Computed values

| compound | space group | system | method | remark | result | expt. |
|---|---|---|---|---|---|---|
| tantalum molybdenum nitride TaMo$_{3}$N$_{4}$ | P-6m2 | neutral $\mathrm{V_{Mo}}$ (site 2 of 2), calculated in a cell of 32 atoms | PBEsol | - | density of electronic states g(E) within roughly 0.4 eV on either side of the Fermi level 0.351 states/eV per atom | - |
| InAlAsBi | Pm | neutral $\mathrm{As_{i}}$, relative to the pure elements, supercell of 32 atoms | MACE-MPA-0 (machine-learned potential) | - | formation enthalpy 0.84 eV | - |
| Hf$_{2}$S$_{2}$SeTe | Pm | - | LDA | - | density of electronic states g(E) within roughly 0.2 eV on either side of the Fermi level 0.106 states/eV per atom | - |
| Cs6Cl5Br | Cmmm | Se substituting for Cl (site 2 of 3), 10% Se | PBEsol | - | unit-cell parameter a 8.226 Å; unit cell dimension b 24.71 Å; unit-cell parameter c 4.109 Å; average of the 8 shortest interatomic distances from the doping site 3.616 Å; lattice volume change on a per-atom basis 1.317 % | - |
| Mn$_{3}$Sn intermetallic | P6$_{3}$/mmc | - | PBEsol | - | net magnetization 1.25 μ_B/atom | - |
| titanium tantalum niobium nitride TiTa$_{2}$Nb$_{2}$N$_{5}$ | C2/m | $\mathrm{O_{N}}$ (next to 2 Nb, 3 Ta and 1 Ti), dopant: O, 10% | PBEsol | - | density of electronic states g(E) within roughly 0.4 eV on either side of the Fermi level 0.361 states/eV per atom | - |
| zincblende zinc(II) oxide | - | (110) facet, t$_{film}$ = 11.5 Å | PBE | - | EA 4.91 eV | ZnO (wurtzite, P63mc): electron affinity = 4.35 eV |
| zirconium hafnium oxide ZrHfO$_{4}$ | Cmmm | - | LDA | - | unit-cell parameter a 6.779 Å; unit cell dimension b 6.793 Å; unit-cell parameter c 3.204 Å; crystallographic density D$_{x}$ 7.512 g/cm³; average nearest-neighbor distance 2.066 Å; average distance between Hf and its 6 nearest neighbours 2.066 Å | - |
| cadmium zinc sulfide CdZnS$_{2}$ | P6$_{3}$mc | (10-10) facet, t$_{film}$ = 10.4 Å | HSE06 | - | ionisation energy 6.26 eV | - |
| InBP$_{2}$ | R3m | (11-20) facet, t$_{film}$ = 5.4 Å | PBEsol | - | EA 4.10 eV | - |
| cadmium mercury zinc telluride CdHg$_{2}$Zn$_{3}$Te$_{6}$ | P3m1 | - | r2SCAN | - | theoretical maximum gap around the Fermi energy 0.575 eV; theoretical gap between the highest occupied and lowest unoccupied levels 0.575 eV | - |
| Mo$_{3}$Te$_{2}$Se$_{4}$ | - | two-dimensional (2D) nanosheet | PET-OMAD-S (machine-learned potential) | - | E$_{f}$ -0.54 eV per atom | - |
| ZrTi2N3 | Immm | - | PBE | - | density of electronic states g(E) within roughly 0.2 eV on either side of the Fermi level 0.422 states/eV per atom | - |
| Ba3Al2Si2 | Immm | - | PBE | - | density of electronic states g(E) within roughly 0.4 eV on either side of the Fermi level 0.516 states/eV per atom | - |
| nickel indium antimonide Ni$_{2}$InSb | Pmn2$_{1}$ | (100) facet, t$_{film}$ = 7.7 Å | PBEsol | - | density of electronic states g(E) within roughly 0.2 eV on either side of the Fermi level 0.534 states/eV per atom | - |
| magnesium copper oxide MgCu$_{2}$O$_{3}$ | Pmmn | (100) facet, t$_{film}$ = 8.0 Å | MACE-MPA-0 (machine-learned potential) | - | surface formation energy 0.79 J/m2 | - |
| Hf$_{2}$PtCu intermetallic | - | (110)-oriented slab, thickness ~9 Å, Au replacing the outermost Cu atoms | PBEsol | - | density of electronic states g(E) within roughly 0.2 eV on either side of the Fermi level 0.847 states/eV per atom | - |
| hafnium zirconium nitride Hf$_{3}$ZrN$_{4}$ | Imm2 | (100) facet, t$_{film}$ = 7.9 Å | r²SCAN+rVV10 | - | density of electronic states g(E) within roughly 0.2 eV on either side of the Fermi level 0.535 states/eV per atom | - |
| CuSn4 | - | (110) film, about 8 Å thick, with Al for the outermost Sn | r2SCAN | doubtful | density of electronic states g(E) within roughly 0.2 eV on either side of the Fermi level 0.307 states/eV per atom | - |
| ScCoSn intermetallic | Fmmm | $\mathrm{Ni_{Co}}$, dopant: Ni, 25% | revPBE | - | density of electronic states g(E) within roughly 0.4 eV on either side of the Fermi level 0.983 states/eV per atom; total spin magnetic moment of the cell 0.001 Bohr magnetons; maximum atom-resolved spin moment 0.002 Bohr magnetons | - |
| tungsten rhenium sulfide WReS$_{4}$ | C2/m | - | r²SCAN+D3(BJ) | - | density of electronic states g(E) within roughly 0.4 eV on either side of the Fermi level 0.405 states/eV per atom | - |
| Li6VCl8 | Fm-3m | neutral Cl vacancy (5-fold site), 30-atom cell | PBE | - | total spin magnetic moment of the cell 7 Bohr magnetons; maximum atom-resolved spin moment 3.748 Bohr magnetons | - |
| zinc monoarsenide | Pbca | (010) facet, t$_{film}$ = 7.3 Å | MACE-MPA-0 (machine-learned potential) | - | surface formation energy 0.53 J/m2 | - |
| zinc-blende ZnSe | F-43m | (110) surface, 8.0 Å film | revPBE+D3(BJ) | doubtful: it includes the strain energy of another functional's geometry | surface formation energy 0.65 J/m2 | surface energy = 0.6 J/m² ((110) face, fracture energy, fracture experiments) |